LDA predicts that a 2D sheet of ordered WS1.5Te0.5 (C2/m, #12) (1 layer) has a cleavage energy of 0.31 J m⁻².
r2SCAN+rVV10 predicts that a 2D sheet of niobium(IV) fluoride (NbF4) (I4/mmm, #139) (3 layers) has a cleavage energy of 0.49 J m⁻².
HSE06+D3 gives a 2D sheet of indium sesquitelluride (In2Te3) (C2/m, #12) (2 layers) a cleavage energy of 0.18 J m⁻².
MACE-MPA-0+D3(BJ) (machine-learned potential) predicts that a 2D sheet of PtHf3S8 (P2/m, #10) (2 layers) has a cleavage energy of 0.47 J m⁻².